Calculated properties

At the r²SCAN+rVV10 level, K₂TlPbBr₆ [P2₁/c, monoclinic] shows a field gradient Vzz (Pb) of 2.79 ×10²¹ V/m² and a field gradient's asymmetry (Pb) of 0.50.

According to HSE06, SmAuGe [P6₃mc, hexagonal] (remark: 4f levels left out) has a calculated band gap of 0.0 eV.

According to r²SCAN, PdTcF₆ [R3̄, rhombohedral] has a field gradient Vzz (Tc) of -1.17 ×10²¹ V/m², a field gradient's asymmetry (Tc) of 0.00, a quadrupole coupling size (Tc) of 3.65 MHz, a highest NQR line (Tc) of 0.609 MHz, a field gradient Vzz (F) of 12.6 ×10²¹ V/m² and a field gradient's asymmetry (F) of 0.45.

At the r²SCAN+rVV10 level, NaGaTeSe [Cc, monoclinic] shows a mean Bader charge (Na) of 0.85 e, a mean Bader charge (Ga) of 0.92 e, a mean Bader charge (Te) of -0.80 e and a mean Bader charge (Se) of -0.97 e.

According to r²SCAN, K₃Am(PO₄)₂ [P2₁/m, monoclinic] has a calculated band gap of 0.5 eV.

According to r²SCAN+SOC, C₉H₁₁BrN₂O₄ [P2₁, monoclinic] has a valence spin splitting of 15 meV, a valence spin splitting coefficient α of 0.09 eV Å and a conduction spin splitting of 0.00 meV.

According to r²SCAN, Ca₂Pd₃Zn [R3̄m, rhombohedral] has a volume of 19 Å³/atom.

At the r²SCAN+rVV10 level, vacancy-ordered double perovskite Cs₂NbCl₆ shows a mean electron mass of 5.20 m_e.